formula  space group  case  method  remark  result
step in which adsorbed AlH(CH<sub>3</sub>)<sub>2</sub>Cl and adsorbed NiCl react to give adsorbed AlH(CH<sub>3</sub>)Cl and adsorbed Ni(CH<sub>3</sub>)Cl on Al-terminated Ni<sub>2</sub>Al<sub>3</sub>(10-11)  -  -  harmonic transition-state theory on rev-vdW-DF2  this method missed its lab check on barriers  log10 of the forward rate constant in s⁻¹ (200 °C, per site at unit coverages) 3.9; log10 of the forward rate constant in s⁻¹ (300 °C, per site at unit coverages) 5.2; log10 of the forward rate constant in s⁻¹ (400 °C, per site at unit coverages) 6.2; log10 of the backward rate constant in s⁻¹ (300 °C, per site at unit coverages) 4.0
amorphous HfO<sub>2</sub> surface with F at an areal density of 6.7 atoms/nm²  -  surface Hf atom (bonded to 5 O and F, and to O of the adsorbate; 3.3 Å below the adsorbate-free surface's top heavy atom) beside reacted HCOOH (split into CHO2 (on Hf) and H (on O)), adsorbed at a surface density of 0.84 × 10¹⁴ per cm²  r2SCAN+rVV10  one small patch, and a learned potential made the glass; the surface is metastable, as it has a lower form; other products may be lower  shortest bond length Hf-O 2.04 Å; longest bond length Hf-O 2.67 Å; bond length Hf-F 2.12 Å; bond length Hf-O (to the adsorbate) 2.15 Å
TiAl (titanium aluminide)  P4/mmm  He interstitial migration, in the (001) plane, where transport is slowest  RPBE + harmonic transition-state theory on rescaled r2SCAN geometries and vibrations  not checked against measurements; run without spin, though r2SCAN would give the crystal moments; most of the impurity would be trapped at vacancies, so a measured diffusivity would be lower  log10 of the diffusivity in m²/s (100 °C) -9.9; log10 of the diffusivity in m²/s (400 °C) -8.4; log10 of the diffusivity in m²/s (800 °C) -7.7; activation energy of diffusion (Arrhenius slope at 400 °C) 0.25 eV; log10 of the diffusion prefactor D0 in m²/s (400 °C) -6.5
reaction Ru(C6H6)(chd)* → Ru(C6H6)* + chd* on Ru(10-15) precovered with 11.8 H per nm²  -  1.69 nm² cell, chd: 1,3-cyclohexadiene  harmonic transition-state theory on optB88-vdW//rev-vdW-DF2  the same calculation in rev-vdW-DF2 missed its lab check on clean surfaces' barriers; an adsorbate's ring lies on the surface, and has nearly left its metal; DFT didn't follow the whole path; may be too fast, as any rise to the separated fragments isn't counted  log10 of the forward rate constant in s⁻¹ (200 °C) 9.9; log10 of the forward rate constant in s⁻¹ (300 °C) 10.6; log10 of the forward rate constant in s⁻¹ (400 °C) 11.1
reaction [Ir(H<sub>2</sub>O)<sub>6</sub>]³⁺ + C<sub>2</sub>H<sub>4</sub>NO<sub>2</sub>⁻ ⇌ [Ir(C<sub>2</sub>H<sub>4</sub>NO<sub>2</sub>)(H<sub>2</sub>O)<sub>4</sub>]²⁺ + 2 H<sub>2</sub>O in aqueous solution  -  ligand, in any protonation state: glycinate  DLPNO-CCSD(T)/CBS//B3LYP-D4 plus ωB97M-V/SMD solvation with no outer waters  the same calculation in ωB97M-V/SMD missed its lab check; the method's mean absolute error on like measurements is 9.5 log units  log10 of the binding constant at 25 °C 34.4
alpha-quartz silicon dioxide  -  complex of Sn at the Si position and Zr at the Si position, charge +1, spin 1/2, about C1 symmetry, nucleus: Sn with 4 O at 1.90 to 2.01 Å, part of the defect, 2.01 Å from the atom with the most spin  hybrid DFT (HSE06)  the isotropic part lacks core polarization  isotropic ¹¹⁹Sn hyperfine coupling a 425 MHz; axial ¹¹⁹Sn hyperfine coupling b (A∥ = a + 2b) 13.5 MHz
a-GaZnO (Ga:Zn = 1:2)  -  O atom (bonded to 2 Ga and 2 Zn; 3.04 Å from the defect) at an O vacancy holding one H (charge +1; as H on metal; the missing O was bonded to 2 Ga and 1 Zn; nearest metals Zn at 1.9 Å, Ga at 2.0 Å, Ga at 2.4 Å, Zn at 3.2 Å and Ga at 3.3 Å)  HSE06 on r2SCAN geometries  such values missed their lab check; a learned potential made the glass; the sign means little, as η is near 1  quadrupole coupling C_Q of ¹⁷O -2.16 MHz
monoclinic ZrO<sub>2</sub>(-111), initially bare, with O replaced by 2 F at 0.8 per nm²  -  recoil ejection of F from the surface, F atom 0.18 Å below the topmost atom, with 2 F-Zr bonds to the surface, recoil along the outward surface normal, 1.33 nm² cell, 0 K  PBEsol on r2SCAN geometries  not checked against measurements  frozen-atom removal energy (to take neutral F far away with every atom frozen) 7.45 eV
wurtzite gallium(III) nitride  -  complex of Mn at the Ga position and Zn at the Ga position, charge -1, spin 2, about Cs symmetry, nucleus: Mn with 4 N at 1.89 to 2.01 Å, part of the defect and with the most spin  hybrid DFT (HSE06)  -  net spin on the atom (in its Voronoi cell) 3.837 electrons; net s spin on the atom (in its PAW sphere) 0.024 electrons; net p spin on the atom (in its PAW sphere) 0.053 electrons; net d spin on the atom (in its PAW sphere) 3.667 electrons
alpha-Al2O3  R-3c  Mg on Al's site next to interstitial Cu, charge -1, spin 1/2, about C3 symmetry, nucleus: O with 3 Al at 1.79 to 1.88 Å and 1 Cu at 2.14 Å, 2.38 Å from the atom with the most spin, mean of 3 alike  hybrid DFT (HSE06)  this charge is never the stable one; the sign means little, as η is near 1  quadrupole coupling eQVzz/h of ¹⁷O 2.23 MHz; field-gradient asymmetry η 0.94
the reaction HfCpCl* → HfCl* + (Cp)* on Si-terminated HfSi(210) (axes b < c < a)  -  -  harmonic transition-state theory on optB88-vdW//rev-vdW-DF2  the same calculation in rev-vdW-DF2 missed its lab check on barriers; a much lower path may exist  log10 of the forward rate constant in s⁻¹ (200 °C) -7.0; log10 of the forward rate constant in s⁻¹ (300 °C) -3.4; log10 of the forward rate constant in s⁻¹ (400 °C) -0.8; log10 of the backward rate constant in s⁻¹ (300 °C, per site at unit coverages) 9.0
cubic yttrium(III) oxide  Ia-3  complex of Hf at the Y position and Zr at the Y position, charge +1, spin 1/2, on the Y site with 6 O at a mean 2.28 Å and the Y site with 6 O at a mean 2.28 Å, about C1 symmetry, nucleus: Y with 6 O at 2.24 to 2.36 Å, 3.83 Å from the atom with the most spin  r2SCAN on HSE06 geometries  -  net spin on the atom (in its Voronoi cell) 0.083 electrons